First-principles data

SevenNet-l3i5+D3(BJ) (machine-learned potential) predicts that C24H10F24N10Rh2 [P-1] (at 0.5 gigapascals) (remark: without LO-TO splitting) has a top optical phonon of 3127 cm⁻¹.
BLYP gives LaFeCN [P4/nmm] (remark: doubtful: it includes the strain energy of another functional's geometry) an energy of formation of -0.60 eV per atom.
QSGW gives Pb2HfTiO6 [P4/mmm] a calculated smallest direct gap of 3.221 eV and a median energy of the optical transitions of 7.617 eV.
GFN1-xTB (tight binding) predicts that CaMgTi4O8 [Amm2] has a density of states within about 0.4 eV of the Fermi level of 0.967 states/eV per atom.